Calculated properties

Compound, Space group, Case, Method, Remark, Result
a Si dangling bond (backed by three N) with added S near the interface of SiO2 on Si3N4, -, 6.8 Å into the amorphous Si3N4 from interface 1, TASK, one site in one model; one charge is only metastable; the glass itself may hold the carrier; a lower structure may be missing; the passivant doesn't stay bonded at the defect; the defect moves or rebonds away from this site; its rebonding leaves an atom further out short of a bond; the same calculation in HSE06 missed its lab check, transition level above valence band of amorphous Si3N4 (+4/+3) -0.67 eV
β-Ga2O3, C2/m, "N on O's site next to interstitial H, on the O site with 3 Ga neighbours at a mean 1.87 Å, net spin 0 μB at charge +2 and 1 μB at charge +1, in a metastable form at charge +1", HISS, a lower electronic state was found; one charge is never the lowest (negative U); the pair isn't bound at some charges; from an extrapolated curve; such values missed their lab check, "relaxation energy (charge +1, from the geometry of charge +2) 4.71 eV; Huang Rhys factor (charge +1, from the geometry of charge +2) 130"